gas-phase dissociative electron attachment e⁻ + Ru(PhEt)(dmbd) → Ru(PhEt)⁻ + dmbd, PhEt: ethylbenzene, dmbd: 2,3-dimethylbutadiene | r2SCAN-D4//ωB97X-D3(BJ) (remark: not checked against measurements) | thermochemical onset at 0 K: 3.13 eV
the gas-phase dissociative electron attachment e⁻ + Si(vinyl)F2 → SiF2⁻ + C2H3 | B2GP-PLYP-D3(BJ)//ωB97X-D3(BJ) (remark: not checked against measurements) | thermochemical onset at 0 K: 1.88 eV
gas-phase electron-impact dissociative ionization IrCl2(OH) + e⁻ → OH⁺ + IrCl2 + 2e⁻ | B2GP-PLYP-D3(BJ)//ωB97X-D3(BJ) (remark: not checked against measurements; a ground state's spin is unsure) | thermochemical onset at 0 K: 15.62 eV
electron-impact ion-pair formation from gas-phase SO$_{2}$ giving SO⁺ and O⁻ | CCSD(T)//ωB97X-D3(BJ) (remark: not checked against measurements) | thermochemical onset at 0 K: 14.38 eV
gas-phase ion-pair formation e⁻ + Nb(vinyl)Cl4 → Nb(vinyl)Cl3⁺ (rearranged) + Cl⁻ + e⁻ | PBE0-D3(BJ)//ωB97X-D3(BJ) (remark: not checked against measurements) | thermochemical onset at 0 K: 6.88 eV
the gas-phase dissociative electron attachment e⁻ + Si(CH2SiMe3)F3 → SiF3 + CH2SiMe3⁻ | PBE0-D3(BJ)//ωB97X-D3(BJ) (remark: not checked against measurements) | thermochemical onset at 0 K: 3.56 eV
the gas-phase dissociative ionization e⁻ + SrMe → Sr⁺ + CH3 + 2 e⁻ | CCSD(T)//ωB97X-D3(BJ) (remark: not checked against measurements) | thermochemical onset at 0 K: 7.01 eV
gas-phase dissociative attachment (e + AuCl(PF$_{3}$) → PF$_{3}$ + AuCl⁻) | B2GP-PLYP-D3(BJ)//ωB97X-D3(BJ) (remark: not checked against measurements) | thermochemical onset at 0 K: 0.33 eV
electron-impact ion-pair formation from gas-phase MoO$_{2}$Br$_{2}$ giving MoOBr$_{2}$⁺ and O⁻ | ωB97M-V//ωB97X-D3(BJ) (remark: not checked against measurements) | thermochemical onset at 0 K: 13.38 eV
gas-phase ionizing electron–MoH$_{2}$Cl collision yielding H + MoHCl⁺ + 2e with the ion in a rearranged structure | PBE0-D3(BJ)//ωB97X-D3(BJ) (remark: not checked against measurements) | thermochemical onset at 0 K: 10.47 eV
dissociative electron attachment to gas-phase MnH(CO)2 yielding Mn(CO)2⁻ + H | r2SCAN-D4//ωB97X-D3(BJ) (remark: not checked against measurements; a ground state's spin is unsure) | thermochemical onset at 0 K: 1.27 eV
O⁻ production by DEA to gas-phase MoO$_{2}$ClBr with MoOClBr as the neutral fragment | ωB97M-V//ωB97X-D3(BJ) (remark: not checked against measurements; unsure, as CCSD(T) disagrees) | thermochemical onset at 0 K: 4.26 eV
gas-phase reaction e + Mo(O$_{2}$CH)$_{3}$ → Mo(O$_{2}$CH)$_{2}$⁻ + O$_{2}$CH (dissociative attachment, rearranged anion) | ωB97M-V//ωB97X-D3(BJ) (remark: not checked against measurements; a ground state's spin is unsure) | thermochemical onset at 0 K: 3.63 eV
the gas-phase dissociative ionization e⁻ + SiF3(OH) → SiF2(OH) + F⁺ + 2 e⁻ | r2SCAN-D4//ωB97X-D3(BJ) (remark: not checked against measurements) | thermochemical onset at 0 K: 24.37 eV
gas-phase electron-impact dissociative ionization e + SiH(NH$_{2}$)$_{3}$ → SiH(NH$_{2}$)$_{2}$⁺ + NH$_{2}$ + 2e | PBE0-D3(BJ)//ωB97X-D3(BJ) (remark: not checked against measurements) | thermochemical onset at 0 K: 10.46 eV
electron-impact ion-pair formation from gas-phase W(O)H$_{2}$ giving W(O)H⁺ and H⁻ | r2SCAN-D4//ωB97X-D3(BJ) (remark: not checked against measurements) | thermochemical onset at 0 K: 10.53 eV
electron-impact cracking of NbF$_{4}$Cl gas to NbF$_{4}$⁺ + Cl + 2e⁻ | r2SCAN-D4//ωB97X-D3(BJ) (remark: not checked against measurements) | thermochemical onset at 0 K: 11.86 eV
the gas-phase dissociative ionization e⁻ + BCl2(NSi2H6) → BCl(NSi2H6)⁺ + Cl + 2 e⁻ | ωB97M-V//ωB97X-D3(BJ) (remark: not checked against measurements) | thermochemical onset at 0 K: 11.29 eV
F⁻ production by DEA to gas-phase NbF$_{2}$Cl$_{2}$ with NbFCl$_{2}$ as the neutral fragment | ωB97M-V//ωB97X-D3(BJ) (remark: not checked against measurements) | thermochemical onset at 0 K: 2.20 eV
gas-phase dissociative electron attachment e⁻ + nPrSH → nPr⁻ + SH, parent molecule: 1-propanethiol | B2GP-PLYP-D3(BJ)//ωB97X-D3(BJ) (remark: not checked against measurements) | thermochemical onset at 0 K: 3.18 eV
electron-induced loss of a singly charged oxygen cation from gas-phase MoO$_{2}$Cl(OH) leaving neutral MoOCl(OH) and 2 free electrons | B2GP-PLYP-D3(BJ)//ωB97X-D3(BJ) (remark: not checked against measurements) | thermochemical onset at 0 K: 20.22 eV
gas-phase ion-pair formation e⁻ + MgEt(NH2) → MgEt⁺ + NH2⁻ + e⁻ | ωB97M-V//ωB97X-D3(BJ) (remark: not checked against measurements) | thermochemical onset at 0 K: 9.33 eV
gas-phase dissociative electron attachment e⁻ + Hf(tBu)(OMe)3 → Hf(tBu)(OMe)2 + OCH3⁻ | ωB97M-V//ωB97X-D3(BJ) (remark: not checked against measurements) | thermochemical onset at 0 K: 3.93 eV
gas-phase dissociative ionization e⁻ + MoCp(CO)(NO) → MoCp(NO)⁺ + CO + 2 e⁻ | r2SCAN-D4//ωB97X-D3(BJ) (remark: not checked against measurements; the double hybrid and the other functionals disagree) | thermochemical onset at 0 K: 8.74 eV
gas-phase ion-pair formation e⁻ + CH3CO → CMe⁺ + O⁻ + e⁻, parent molecule: acetyl radical | r2SCAN-D4//ωB97X-D3(BJ) (remark: not checked against measurements) | thermochemical onset at 0 K: 15.08 eV
the gas-phase dissociative ionization e⁻ + HfClBr3 → HfBr3 + Cl⁺ + 2 e⁻ | PBE0-D3(BJ)//ωB97X-D3(BJ) (remark: not checked against measurements) | thermochemical onset at 0 K: 18.15 eV
gas-phase dissociative electron attachment e⁻ + Al(iBu)3 → Al(iBu)2 + iBu⁻ | ωB97M-V//ωB97X-D3(BJ) (remark: not checked against measurements) | thermochemical onset at 0 K: 3.46 eV
EI fragmentation MoO(NH$_{2}$) + e⁻ → [NH$_{2}$]⁺ + MoO + 2e⁻ (gas phase) | r2SCAN-D4//ωB97X-D3(BJ) (remark: not checked against measurements) | thermochemical onset at 0 K: 14.97 eV
gas-phase dissociative electron attachment e⁻ + Mg(NH2)(NEt2) → Mg(NEt2)⁻ + NH2 | B2GP-PLYP-D3(BJ)//ωB97X-D3(BJ) (remark: not checked against measurements) | thermochemical onset at 0 K: 2.63 eV
the gas-phase ion-pair formation e⁻ + PhCN → C7H4N⁺ (SMILES N#Cc1[c]cccc1) + H⁻ + e⁻, parent molecule: benzonitrile | B2GP-PLYP-D3(BJ)//ωB97X-D3(BJ) (remark: not checked against measurements) | thermochemical onset at 0 K: 13.29 eV
electron-impact cracking of SiHClI gas to SiHI⁺ + Cl + 2e⁻ | PBE0-D3(BJ)//ωB97X-D3(BJ) (remark: not checked against measurements) | thermochemical onset at 0 K: 12.12 eV
gas-phase ion-pair formation e⁻ + SiCl2(NEtMe) → SiCl(NEtMe)⁺ + Cl⁻ + e⁻ | r2SCAN-D4//ωB97X-D3(BJ) (remark: not checked against measurements) | thermochemical onset at 0 K: 7.51 eV